Calculated properties

F_O in amorphous In-Ga oxide (In:Ga = 3:1), O site, d(O–Ga) = 1.84, 1.98 Å and d(O–In) = 2.24, 2.43 Å in the pristine structure / DD-PBE0 (remark: a learned potential made the glass; not checked against measurements; one site in one model) / transition level below conduction band (+1/-1) -1.07 eV
N_O in amorphous Ga-Zn oxide (Ga:Zn = 1:1), O site with Ga–O = 1.89 Å and Zn–O = 1.94, 1.97, 2.05 Å before defect formation / DD-PBE0 (remark: a learned potential made the glass; not checked against measurements, and a related check on crystals missed; a single hole may be bound too weakly; one site in one model) / transition level below conduction band (+1/0) 1.96 eV / transition level below conduction band (0/-1) 2.19 eV / transition level above valence band (+1/0) 2.23 eV / transition level above valence band (0/-1) 2.00 eV
peroxy linkage formed by self-trapped holes (charge state +2) in an amorphous oxide of In and Zn in the atomic ratio 1:3, on atoms within a few Å of an O site at the top of the valence band, originally bonded to Zn at 1.98 Å, Zn at 1.98 Å, In at 2.07 Å, Zn at 2.14 Å / r2SCAN meta-GGA (remark: a learned potential made the glass; not checked against measurements, and a related check on crystals missed; one site in one model; the holes would rather be in the valence band) / transition level below conduction band (+2/0) 1.11 eV / transition level above valence band (+2/0) -0.10 eV
O-site Cl dopant in amorphous InGaZnO (In/Ga/Zn = 10/1/1), O site with Ga–O = 1.86 Å and In–O = 2.18, 2.24, 2.28 Å before defect formation / r2SCAN meta-GGA (remark: a learned potential made the glass; not checked against measurements; one site in one model; the ion has left its site, so it's more like an interstitial near a neutral vacancy; includes a lasting rearrangement of the glass) / transition level below conduction band (+1/-1) -0.66 eV
O-site N dopant in amorphous InGaZnO (In/Ga/Zn = 1/4/1), O site, originally CN = 3 with r(O–Ga) = 1.83, 1.87, 1.97 Å / DD-PBE0 (remark: a learned potential made the glass; not checked against measurements, and a related check on crystals missed; a single hole may be bound too weakly; one site in one model) / transition level below conduction band (+1/0) 1.77 eV / transition level below conduction band (0/-1) 1.83 eV / transition level above valence band (+1/0) 2.36 eV / transition level above valence band (0/-1) 2.30 eV
interstitial O in amorphous In-Zn oxide (In:Zn = 1:1), at a site where it rests at charge 0 as a peroxide ion, with O bonded to Zn at 2.12 Å, In at 2.19 Å, and O bonded to In at 2.25 Å, In at 2.34 Å, In at 2.55 Å / HSE06 hybrid DFT (remark: a learned potential made the glass; not checked against measurements, and a related check on crystals missed; a single hole may be bound too weakly; one site in one model; includes a lasting rearrangement of the glass) / transition level below conduction band (0/-1) -0.15 eV / transition level below conduction band (-1/-2) 0.90 eV / transition level above valence band (0/-1) 2.08 eV / transition level above valence band (-1/-2) 1.03 eV
(O$_{2}$)_i in amorphous In–Ga–Zn–O (In:Ga:Zn = 1:1:4), at a site beside a void where it rests at charge 0 as a triplet O2 molecule, with O bonded to Zn at 2.41 Å, and O bonded to Zn at 2.22 Å / HISS (remark: a learned potential made the glass; not checked against measurements, and a related check on crystals missed; one site in one model) / transition level below conduction band (0/-2) 0.90 eV / transition level below conduction band (0/-1) 1.50 eV / transition level below conduction band (-1/-2) 0.29 eV
one N atom replacing one O atom in a-InGaZnO$_{4}$, on the O site with neighbors Ga (1.88 Å), Ga (1.96 Å), Zn (2.08 Å) and In (2.28 Å) in the pristine host / HSE06 (relaxed in HSE06) (remark: a learned potential made the glass; not checked against measurements, and a related check on crystals missed; one site in one model) / transition level below conduction band (+1/0) 0.40 eV / transition level below conduction band (0/-1) 1.13 eV / transition level above valence band (+1/-1) 1.92 eV / transition level above valence band (+1/0) 2.29 eV / transition level above valence band (0/-1) 1.56 eV
peroxy linkage formed by self-trapped holes (charge state +2) in an amorphous oxide of In and Ga in the atomic ratio 2:1, localized within a few Å of an O site at the valence band maximum, originally coordinated by three In at 2.02, 2.07 and 2.14 Å / HSE06 hybrid DFT (remark: a learned potential made the glass; not checked against measurements, and a related check on crystals missed; one site in one model) / transition level below conduction band (+2/0) 1.40 eV / transition level above valence band (+2/0) 1.13 eV
N on O's site in amorphous In-Ga-Zn oxide (In:Ga:Zn = 3:1:2), at an O site originally bonded to Ga at 1.88 Å, Zn at 2.01 Å, In at 2.10 Å, In at 2.16 Å / HSE06 hybrid DFT (remark: a learned potential made the glass; not checked against measurements, and a related check on crystals missed; the RPA puts such levels lower in energy; one site in one model; may include the glass's own relaxation) / transition level below conduction band (+1/-1) 0.41 eV
a-In-Ga-Zn-O (In:Ga:Zn = 2:1:1) containing an H_i defect, 171-atom supercell, sample 5 / HSE06 (relaxed in HSE06) (remark: a learned potential made the glass; not checked against measurements; the RPA puts such levels lower in energy) / transition level below conduction band (+1/-1, between each charge's most stable site, counting only the hydride at -1) -1.06 eV / transition level below conduction band (+1/-1, between each charge's most stable site) -0.71 eV
an O vacancy in amorphous In-Zn oxide (In:Zn = 2:1), 168-atom sample no. 1 / HSE06 (relaxed in HSE06) (remark: a learned potential made the glass; not checked against measurements; the RPA puts such levels lower in energy) / transition level below conduction band (+2/0, between each charge's most stable site) -0.36 eV
O-site Cl dopant in amorphous InGaZnO (In/Ga/Zn = 2/3/1), on the O site with neighbors Ga (1.88 Å), Ga (2.02 Å), Zn (2.12 Å) and In (2.22 Å) in the pristine host / DD-PBE0 (remark: a learned potential made the glass; not checked against measurements; one site in one model) / transition level below conduction band (+1/-1) -0.18 eV
Cl_O in amorphous Ga-Zn oxide (Ga:Zn = 5:1), O site, originally CN = 3 with r(O–Ga) = 1.84, 1.92, 1.96 Å / DD-PBE0 (remark: a learned potential made the glass; not checked against measurements; one site in one model) / transition level below conduction band (+1/-1) 0.11 eV
oxygen vacancy in amorphous mixed In–Zn oxide, metal ratio In:Zn = 1:2, averaged over 9 sites whose O site has 2 In and 2 Zn neighbours / HSE06 hybrid DFT (remark: a learned potential made the glass; not checked against measurements; the RPA puts such levels lower in energy; leaves out sites that trap nothing; some of its traps are shallow in r2SCAN, and may ionise in a larger cell) / transition level below conduction band (+2/0, after any downhill hop at each charge) -0.51 eV
N on O's site in amorphous In-Ga-Zn oxide (In:Ga:Zn = 1:1:2), at an O site originally bonded to Ga at 1.83 Å, Zn at 1.95 Å, Zn at 1.97 Å, Zn at 2.05 Å / HSE06 hybrid DFT (remark: a learned potential made the glass; not checked against measurements, and a related check on crystals missed; the RPA puts such levels lower in energy; one site in one model) / transition level below conduction band (+1/-1) 1.41 eV
O-site N dopant in amorphous InGaZnO (In/Ga/Zn = 5/1/6), O site with Zn–O bonds of 1.97 and 2.33 Å and In–O bonds of 2.05 and 2.12 Å before substitution / HSE06 hybrid DFT (remark: a learned potential made the glass; not checked against measurements, and a related check on crystals missed; the RPA puts such levels lower in energy; one site in one model) / transition level below conduction band (+1/-1) 0.64 eV
a-In-Ga-Zn-O (In:Ga:Zn = 1:3:6) containing an O_i defect, site that at defect charge 0 hosts a peroxo group, with two O–Zn bonds of 1.96 and 1.98 Å from one O and two of 2.01 and 2.07 Å from the other / HISS (remark: a learned potential made the glass; not checked against measurements, and a related check on crystals missed; one site in one model; includes a lasting rearrangement of the glass) / transition level below conduction band (0/-2) 1.57 eV / transition level above valence band (0/-2) 2.05 eV
N on O's site in amorphous In-Ga-Zn oxide (In:Ga:Zn = 5:1:3), mean over sites / r2SCAN meta-GGA (remark: a learned potential made the glass; not checked against measurements, and a related check on crystals missed; the RPA puts such levels lower in energy) / transition level below conduction band (+1/-1) 0.42 eV
F on O's site in amorphous In2O3, at an O site originally bonded to In at 2.05 Å, In at 2.11 Å, In at 2.20 Å, In at 2.23 Å / r2SCAN meta-GGA (remark: a learned potential made the glass; not checked against measurements; one site in one model; the ion has left its site, so it's more like an interstitial near a neutral vacancy; in a larger cell the conduction band may take its electrons) / transition level below conduction band (+1/-1) -1.27 eV
interstitial hydrogen in amorphous gallium zinc oxide (Ga:Zn = 1:5), site-averaged / HSE06 (relaxed in HSE06) (remark: a learned potential made the glass; not checked against measurements; the RPA puts such levels lower in energy; some of its traps are shallow in r2SCAN, and may ionise in a larger cell) / transition level below conduction band (+1/-1) -0.44 eV / transition level below conduction band (+1/-1, after any downhill hop at each charge) -0.43 eV
a-In-Ga-Zn-O (In:Ga:Zn = 3:1:1) containing an O_i defect, settles as a peroxide anion when the defect charge is 0, O coordination 1.97 Å (Zn) and 2.04 Å (Ga), partner O coordination 2.09 and 2.19 Å (both In) / DD-PBE0 (remark: a learned potential made the glass; not checked against measurements, and a related check on crystals missed; one site in one model) / transition level below conduction band (0/-2) 0.70 eV / transition level above valence band (0/-2) 2.27 eV
N_O in amorphous Ga-Zn oxide (Ga:Zn = 2:1), O site, originally CN = 3 with r(O–Ga) = 1.85, 1.90, 1.90 Å / DD-PBE0 (remark: a learned potential made the glass; not checked against measurements, and a related check on crystals missed; one site in one model) / transition level below conduction band (+1/-1) 2.13 eV / transition level above valence band (+1/-1) 2.51 eV
O-site F dopant in amorphous InGaZnO (In/Ga/Zn = 2/2/1), O site, originally CN = 3 with r(O–In) = 2.05, 2.07, 2.14 Å / HSE06 (relaxed in HSE06) (remark: a learned potential made the glass; not checked against measurements; one site in one model; includes a lasting rearrangement of the glass) / transition level below conduction band (+1/-1) -0.81 eV